First-principles data

With r2SCAN+rVV10, we obtain for amorphous GeTeSe (atomic ratio Ge:Te:Se = 34:16:50) (remark: a learned potential made the glass; its conductivities tend to be high) a Cahill-Pohl minimum thermal conductivity at 300 K of 0.27 W/(m K), a Cahill-Pohl minimum thermal conductivity at high temperature of 0.27 W/(m K), a longitudinal speed of sound of 2.30 km/s and a transverse speed of sound of 1.27 km/s.
With r2SCAN+rVV10, we obtain for amorphous Ag24Sb13Si10Se53 (remark: a learned potential made the glass; its conductivities tend to be high) a Cahill-Pohl minimum thermal conductivity at 300 K of 0.34 W/(m K), a Cahill-Pohl minimum thermal conductivity at high temperature of 0.34 W/(m K), a longitudinal speed of sound of 2.71 km/s and a transverse speed of sound of 1.33 km/s.
Calculations on amorphous Sn64Zr30Zn6 oxide with r2SCAN+rVV10 (remark: a learned potential made the glass) yield a Cahill-Pohl minimum thermal conductivity at 300 K of 0.98 W/(m K), a Cahill-Pohl minimum thermal conductivity at high temperature of 1.1 W/(m K), a longitudinal speed of sound of 5.35 km/s and a transverse speed of sound of 2.81 km/s.
With r2SCAN+rVV10, we obtain for amorphous Zr–La–O (31.1 at.% Zr, 2.7 at.% La and 66.2 at.% O) (remark: a learned potential made the glass) a Cahill-Pohl minimum thermal conductivity at 300 K of 1.0 W/(m K), a Cahill-Pohl minimum thermal conductivity at high temperature of 1.2 W/(m K), a longitudinal speed of sound of 5.87 km/s and a transverse speed of sound of 3.02 km/s.